First-principles data

We ran r²SCAN+rVV10 on the reaction GeH4(g) → GeH3* + H* (dissociative adsorption; GeH3 goes to the N atom and H to the Al atom) at two bonded surface atoms (bare Al and bare N) on bare (11-20) face of AlN (1.07 nm² supercell) (remark: this method missed its lab check on barriers) and found that its Ea (from the adsorbed state) is 0.61 eV, its energy of the activated complex with the isolated reactants taken as zero is -0.02 eV and its reverse barrier height is 1.19 eV. We ran rev-vdW-DF2 on the reaction HCOOH* → HCOO* + H* on Mo(110) precovered with 10.7 CO per nm² (1.12 nm² cell) (remark: this method missed its lab check on clean surfaces' barriers) and found that its transition-state energy relative to the adsorbed reactant is 0.84 eV, its Ea of the reverse step, with the products adsorbed apart as the reference is 1.73 eV and its ΔΔE_TS (covered − clean, each vs. gas phase) is 1.21 eV. When Mg diffusing by the vacancy mechanism in Al1 Ir1 [Pm-3m, #221] (on the Al sublattice, in a pair with one Al vacancy) is calculated with DFT (r2SCAN) (remark: this method missed its lab check; the ideal crystal is unstable in this method), the extrinsic diffusion activation energy (fixed vacancy concentration) is 2.92 eV. We ran r²SCAN molecular dynamics on one impact of a neutral 75 eV Ar atom on fluorinated monoclinic HfO2(-111) surface with 18.3 F atoms per nm² (incident along the surface normal, aim point 0.1 Å from the topmost Hf, trajectory 0.54 Å from F (1.8 Å above the top) and 0.10 Å from a top Hf, T = 0 K, depth measured down from the topmost host atom (negative above)) (remark: one trajectory, not a mean) and found that its depth z of the projectile 20.7 fs into the simulation is -1.79 angstrom, its depth z of the projectile 27.9 fs into the simulation is -1.39 angstrom, its depth z of the projectile 50.5 fs into the simulation is -2.04 angstrom, its depth z of the projectile 70.8 fs into the simulation is -2.98 angstrom, its depth z of the projectile 92.3 fs into the simulation is -4.00 angstrom and its depth z of the projectile 113.7 fs into the simulation is -5.05 angstrom. When the removal of one surface atom as AlF3(g) on rearranged form of fluorinated α-Al2O3(1-102), with terminal F and bridging F, after adsorbing 4.9 HF per nm² (1.22 nm² surface cell) is calculated with rev-vdW-DF2//r²SCAN+rVV10 (remark: not checked against measurements; a rebuilt layer, which a real surface needn't reach; an upper bound), the E_rem, lowest value among the sites found, any ligands sourced from the surface is 2.75 eV. We ran DFT (r2SCAN) on a Ga atom (bonded to 4 O; to 5 O without the defect; 2.86 Å from the defect) at interstitial H (charge +1; as a hydroxyl; nearest metals Ga at 2.4 Å, Ga at 2.4 Å, Ga at 2.4 Å, Ga at 2.5 Å and Ga at 2.9 Å) in a-GaZnO (Ga:Zn = 5:1) (remark: not checked against measurements; a learned potential made the glass; without the cell's charged background, about 0.2 eV higher per unit of positive charge; with the core hole its sign may differ) and found that its ΔEB(Ga 1s, initial state) with respect to the pristine-film Ga average is 0.43 eV and its Ga 1s BE shift (initial state only, same atom, defective minus pristine) is 0.34 eV. We ran PBEsol on r²SCAN+rVV10 geometries on perovskite SrHfO3 with 1 In for Hf and 1 Ta for Hf in 8 formula units (lowest arrangement found, stress-free, space group P-1, pseudocubic axes a ≤ b ≤ c) (remark: this method missed its lab check) and found that its high-frequency dielectric constant along a is 4.46, its high-frequency relative permittivity ε∞ in the b direction is 4.49 and its ε∞ (E ∥ c) is 4.47. We ran DFT (r2SCAN) on a Zn atom (bonded to 5 O at 2.01 to 2.27 Å) in amorphous In-Ga-Zn oxide (In:Ga:Zn = 5:1:3) (defect-free, quenched sample 6) (remark: such values missed their lab check; a learned potential made the glass) and found that its ⁶⁷Zn NQCC (C_Q) is 11.1 MHz and its ηQ is 0.20. We ran RPBE on r²SCAN geometries on the recoil ejection of Cl from the surface of initially bare amorphous InGaZnO4, then modified (added HCl: 3.4 per nm²) (kick along the outward normal to the Cl atom, which has 1 Cl-In bond to the surface and lies 0.01 Å below the highest atom, 1.16 nm² cell at 0 K) (remark: not checked against measurements; a learned potential made the glass) and found that its unrelaxed removal energy of neutral Cl (all atoms fixed) is 3.60 eV. When a Cl atom (in Cl2MoO2; bonded to Mo; one of 2 alike) of reacted MoO2Cl2 (split into Cl2MoO (on O) and O (on Si)) on (111)-oriented silicon with its outermost atoms capped 1:1 by OH (coverage = 0.87/nm2) is calculated with r²SCAN ΔSCF on r²SCAN+rVV10 geometries (remark: its lab check passed, but had no case like this; an idealized termination; other products may be lower), the Cl 2p3/2 binding energy (referenced to the vacuum level of the adsorbate-free surface, calibrated to one measured line) is 202.21 eV. When Ga–P bond cleavage in Ga(OH)2(H2O)-PH2 (a cluster model of GaP) by HF in aqueous solution (no explicit water beyond the model, etchant concentration 1 mol·L⁻¹, initial binding of the new group at the metal) is calculated with ωB97M-V/SMD//B3LYP-D4 (remark: this method missed its lab check; includes the metal's uptake of water; the metal may hold too few waters), the relative electronic energy of TS3 (Ga-P scission, separated reactants set to zero) is -58.2 kJ/mol. When outward diffusion of H at the Co/Si-terminated CoSi(100) surface (the most weakly bound atom of an adsorbed layer of 10.3 H atoms/nm² (8 per cell), with the others left on the surface, from its most stable site 2.15 to 4.3 Å deep to that up to 2.15 Å deep) is calculated with RPBE on rescaled rev-vdW-DF2 geometries (remark: not checked against measurements; metastable, as a structure with two adatoms bonded lies lower; a lower minimum on the inner side makes the barrier from there higher; not the effective barrier, as the route passes a lower minimum that would trap the atom), the saddle-point energy relative to the initial site, ZPE not included is 0.38 eV. We ran TASK on r²SCAN geometries on SiGe (F-43m) with Mn on 6.25% of the Ge sites (1.5×10²¹ cm⁻³) (ordered alloy, periodic array of neutral dopants, at the undoped r2SCAN lattice, no spin-orbit coupling) (remark: not checked against measurements; its carriers are neither clearly free nor bound; the valence band edge is ill-defined) and found that its Ē(Mn d, majority spin, VB) − E_VBM is -0.19 eV, its bottom of the majority-spin Mn d level in the valence band (above the valence band edge) is -0.37 eV, its upper edge of the Mn d states within the valence band in the majority-spin channel, referred to the VBM is 0.08 eV, its occupation of the majority-spin Mn d level in the valence band is 69 % and its share on Mn of the majority-spin Mn d level in the valence band is 30 %. We ran DFT (r2SCAN) on a Ga atom (with a share of the trapped electrons; neighbours O at 1.80, 1.92 and 2.10 Å; nearest metal Ga at 2.45 Å; 1.82 Å from the defect) at an O vacancy holding one H (charge -1; as H on metal; the missing O was bonded to 1 In and 2 Ga; nearest metals Ga at 1.3 Å, Ga at 1.8 Å, In at 2.4 Å, Ga at 3.1 Å and Ga at 3.6 Å) in a-InGaO (In:Ga = 1:5) (remark: not checked against measurements; a learned potential made the glass; the structure isn't a minimum in HSE06; it may ionize in a larger cell; metals trap two of the electrons, and in HSE06 such forms are almost never as stable as charge +1; without the cell's charged background, about 0.2 eV higher per unit of positive charge; with the core hole its sign may differ) and found that its ΔEB(Ga 1s, initial state) with respect to the pristine-film Ga average is -1.00 eV and its Ga 1s BE shift (initial state only, same atom, defective minus pristine) is -0.55 eV. We ran HISS on a C–Bi defect pair (CGe–BiGe) in diamond-cubic Ge (total magnetic moment 1 μB for q = 0 and 0 μB for q = -1) and found that its ΔQ (0/-1) is 1.63 amu^½ Å and its maximum displacement of any atom between the q = 0 and q = -1 geometries is 0.20 angstrom. We ran DD-RSH-CAM on a Be-for-Ga substitution (BeGa) in luzonite Ga3AlAs4 [P-43m, #215] (chemically ordered alloy) (remark: this method missed its lab check) and found that its maximum stable charge state is 0.00 e and its lowest value of q among the stable charge states is -1 e. We ran hybrid DFT (HSE06) on the Pd interstitial (Pd_i) in Aurivillius-phase SrBi2Ta2O9 [Cmc21, #36] (each chemical potential set to the energy per atom of the pure element) (remark: a lower state may be missing; a hybrid suits this metal reservoir poorly; not checked against measurements) and found that its E_form (EF at midgap) is 1.12 eV, its favoured charge state with the Fermi energy at the middle of the band gap is 2 e, its E_f(q = +4, EF = E_VBM) is -4.75 eV, its E_f(q = +3, EF = E_VBM) is -3.69 eV, its E_f(q = +2, EF = E_VBM) is -2.64 eV and its E_f(q = +1, EF = E_VBM) is -0.26 eV. We ran ωB97X-D3(BJ) on the transition state of the gas-phase ligand exchange Ti(CH3)2CpCl + Al(CH3)3 → Ti(CH3)3Cp + Al(CH3)2Cl (reaction path with spin multiplicity 1) and found that its r(Ti–Cl) for the bond being broken is 2.35 angstrom, its bond order (Mayer) of the Ti–Cl bond undergoing cleavage is 0.76, its r(Al–C) for the bond being broken is 1.99 angstrom, its bond order (Mayer) of the Al–C bond undergoing cleavage is 0.95, its r(Ti–C) for the bond being formed is 3.20 angstrom and its Ti–C Mayer bond order (forming bond) is 0.12. We ran DFT (r2SCAN) on a free-standing 1.16 nm thick (101) film of Al3 Hf1 [I4/mmm, #139] (D0_22, 13-layer slab, both surfaces Al-terminated, cleavage plane 0.90 Å above the next Al plane, T = 300 K, transport along [1-1-1]) (remark: not checked against measurements; partly reconstructed from the ideal cut) and found that its ballistic conductance per unit width at E − EF = -0.2 eV is 6.73 G₀/nm, its ballistic conductance per unit width at E − EF = -0.1 eV is 6.16 G₀/nm, its ballistic conductance per unit width at E − EF = +0.1 eV is 4.40 G₀/nm and its ballistic conductance per unit width at E − EF = +0.2 eV is 3.73 G₀/nm. When the protonolysis reaction TaFI4(g) + HF(g) → TaF2I3(g) + HI(g) is calculated with transition-state theory with Eckart tunneling on ωB97M-V//ωB97X-D3(BJ) (remark: this method missed its lab check on rates), the log10 of the per-collision reaction probability at 100 °C in the high-pressure limit is -4.1, the log10 of the per-collision reaction probability at 200 °C in the high-pressure limit is -4.1, the log10 of the per-collision reaction probability at 300 °C in the high-pressure limit is -4.0 and the log10 of the per-collision reaction probability at 400 °C in the high-pressure limit is -3.9. We ran transition-state theory on r²SCAN+rVV10 on one H2 molecule in ZrSiO4 in the amorphous state (at one cell's bottleneck, in a ring of 3 Zr, 3 Si and 6 O atoms, centred 1.27 Å from the nearest atom of the undisturbed glass, closest contact H to O 1.94 Å) (remark: not checked against measurements; a learned potential made the glass; bonds of the glass change; uncertain by an order of magnitude or more; a real film may be far more permeable) and found that its base-10 logarithm of the gas permeability of that cell in mol/(m·s·Pa) at 25 °C in the dilute limit is -37.4, its base-10 logarithm of the gas permeability of that cell in mol/(m·s·Pa) at 200 °C in the dilute limit is -28.3, its base-10 logarithm of the gas permeability of that cell in mol/(m·s·Pa) at 400 °C in the dilute limit is -23.7 and its base-10 logarithm of the gas permeability of that cell in mol/(m·s·Pa) at 900 °C in the dilute limit is -18.9. When an O–Hf defect pair (O_i–Hf_Ga) in monoclinic Ga2O3 (charge -1, on the Ga site with 6 O at 1.94 to 2.07 Å, atom: Hf with 7 O at 2.04 to 2.31 Å, part of the defect) is calculated with DFT (r2SCAN), the QTAIM atomic charge of Hf in the ground state is 2.59 e. When the gas-phase abstraction reaction between Ru(CH2CHCHCH2)(PhEt) and NH2 yielding Ru(cyclo[C(CHCH3)CHCHCHCHCH])(CH2CHCHCH2) plus NH3 (PhEt: ethylbenzene) is calculated with transition-state theory with Eckart tunneling on r²SCAN-D4//ωB97X-D3(BJ) (remark: not checked against measurements), the log10 of the high-pressure-limit rate constant (cm³ molecule⁻¹ s⁻¹) at 100 °C is -13.6, the log10 of the high-pressure-limit rate constant (cm³ molecule⁻¹ s⁻¹) at 200 °C is -13.5, the log10 of the high-pressure-limit rate constant (cm³ molecule⁻¹ s⁻¹) at 300 °C is -13.5 and the log10 of the high-pressure-limit rate constant (cm³ molecule⁻¹ s⁻¹) at 400 °C is -13.4. When a H–Al defect pair (H_i–Al_La) in hexagonal La2O3 [P-3m1, #164] (charge -1, atom: O with 1 Al at 1.79 Å and 3 La at 2.54 to 2.65 Å, 1.8 Å from the defect) is calculated with PBEsol ΔSCF on r²SCAN geometries (remark: such values missed their lab check), the ΔEB(O 1s) relative to the same site in the perfect lattice is 0.30 eV and the O 1s binding energy minus its site-averaged value in the defect-free lattice is 0.43 eV. When Ga- and V-codoped o-ZrO2 (Pca2₁), Ga at 9.38% and V at 9.38% of the cation sublattice (no applied stress, one quasirandom Zr26Ga3V3O64 supercell, single-domain homogeneous reversal by way of the T phase (P4_2/nmc)) is calculated with HSE06 on r²SCAN+rVV10 geometries (remark: not checked against measurements; the polar phase is strongly distorted; the tetragonal structure is distorted; the reversed state isn't stable), the Eb to reach the tetragonal phase is 12.4 meV per formula unit. When the band of the Si-O stretch of OH bonded to Hf and Si (2 modes per cell) at the reacting site after the step O-H* + Hf(NMe2)4 → O-Hf(NMe2)3* + HNMe2 on OH-terminated 4H-SiC(0001) (one OH per surface Si atom) (cell area 1.0 nm²) is calculated with rev-vdW-DF2 (remark: not checked against measurements; an idealized termination; the product may have lower forms), the IR intensity per cell with the field normal to the surface is 34 km/mol. We ran DFT (r2SCAN) on monoclinic β-Ga2O3 (C2/m) with 1.67% of the Ga atoms replaced by B (6.3×10²⁰ cm⁻³) (neutral dopant in a periodic supercell, site coordinated by 4 O, undoped r2SCAN lattice parameters, Cs site symmetry, without SOC) (remark: not checked against measurements; another form is close in energy, and other methods may prefer it) and found that its number of free carriers per dopant atom in the host bands is 0.00. When an O atom (bonded to 1 In, 1 Ga and 2 Zn; 2.60 Å from the defect) at an O vacancy holding one H (charge -1; as H on metal; the missing O was bonded to 2 In and 1 Ga; nearest metals In at 2.0 Å, In at 2.1 Å, Ga at 2.1 Å, Zn at 2.7 Å and Zn at 3.2 Å) in amorphous In-Ga-Zn-O (In:Ga:Zn = 2:1:1) is calculated with LAK on r²SCAN geometries (remark: such values missed their lab check; a learned potential made the glass; it may ionize in a larger cell; metals trap two of the electrons, and in HSE06 such forms are almost never as stable as charge +1), the ¹⁷O quadrupolar coupling constant C_Q is -3.19 MHz. We ran DFT (r2SCAN) on a Ga atom (bonded to 4 O; 3.32 Å from the defect) at an O vacancy (charge +2; the missing O was bonded to 2 Ga and 1 Zn; nearest metals Zn at 1.6 Å, Ga at 2.2 Å, Ga at 2.6 Å, Zn at 3.2 Å and Ga at 3.3 Å) in a-GaZnO (Ga:Zn = 1:1) (remark: not checked against measurements; a learned potential made the glass; includes a lasting rearrangement of the glass; without the cell's charged background, about 0.2 eV higher per unit of positive charge; with the core hole its sign may differ) and found that its ΔEB(Ga 1s, initial state) with respect to the pristine-film Ga average is -0.07 eV and its Ga 1s BE shift (initial state only, same atom, defective minus pristine) is 0.33 eV. When a Ga atom (bonded to 5 O; 3.04 Å from the defect) at interstitial H (charge -1; as H on metal; nearest metals Ga at 1.7 Å, In at 1.9 Å, Ga at 3.0 Å, Ga at 3.3 Å and In at 3.3 Å) in a-InGaO (In:Ga = 1:2) is calculated with DFT (r2SCAN) (remark: such values missed their lab check; a learned potential made the glass; usually not the lowest form at this charge), the quadrupole interaction constant C_Q of the ⁷¹Ga nucleus is 15.5 MHz and the ηQ is 0.53. When adsorbed Mo(CO)6 on fluorinated bixbyite-phase Y2O3(111) with a bridging F density of 3.1 nm⁻² (associative (non-dissociative) adsorption at 0.52 nm⁻²) is calculated with HSE06-D3//r²SCAN+rVV10 (remark: not checked against measurements; a bond of the surface opens), the binding energy to the surface (negative if bound) is -1.29 eV. We ran optB88-vdW//rev-vdW-DF2 on MoOCl4 on Si-terminated tetragonal MoSi2(112) in the presence of preadsorbed iodine (5.6 × 10¹⁴ atoms/cm²) (surface cell area 1.24 nm²) (remark: the same calculation in rev-vdW-DF2 missed its lab check on clean surfaces; the surface itself rearranges; the layer rearranges into a higher form than its reference, and a lower one may exist; it may split as it lands; the search may have missed a lower arrangement of the layer; it binds differently on the clean surface) and found that its change in adsorption energy relative to the clean surface (positive = weaker binding) is 1.45 eV.